According to PET-OMat-S (machine-learned potential), CsRbK2Sr4Bi4 (I4mm) has a volume of 48.7 Å³ per atom. According to HSE06, substitutional vanadium on the niobium site in high-temperature tetragonal NbPO$_{5}$ (sublattice concentration 1/4) has a calculated largest eigenvalue gap in the neighborhood of the Fermi level of 3.170 eV and a calculated highest occupied to lowest unoccupied eigenvalue gap of 3.170 eV. According to HSE06, substitutional platinum on the silver site ($\mathrm{Pt_{Ag}}$) in Pd$_{5}$Au$_{4}$Ag$_{2}$ (No. 2) (sublattice concentration 1/6) (remark: doubtful: it includes the strain energy of another functional's geometry) has a substitution energy E$_{sub}$ of 0.48 eV. At the r2SCAN level, RuSn2 (I4/mcm) shows a B$_{0}$ of 133 GPa. At the SOGGA11 level, substitutional germanium on the antimony site ($\mathrm{Ge_{Sb}}$) (4-fold site) in Sr$_{2}$Ir$_{4}$InSb$_{3}$ (No. 21) (sublattice concentration 1/9) (remark: doubtful: it includes the strain energy of another functional's geometry) shows a substitution energy E$_{sub}$ of 0.23 eV. At the PBEsol level, TiVGe (No. 129) shows a ΔE$_{f}$ of -0.63 eV per atom. According to HSEsol, MnTe2 (P-3m1) has a calculated energy band gap of 0.00 eV. At the LDA level, substitutional silicon on the nitrogen site ($\mathrm{Si_{N}}$) in Sr$_{2}$H$_{3}$NO$_{6}$ (No. 189) (25% Si-doped) shows a M$_{tot}$ per cell of 1 μB and a highest spin magnetic moment among all atomic sites of 0.078 μB.